* IrTaTi2 (space group #131): BEEF-vdW formation energy -0.53 eV per atom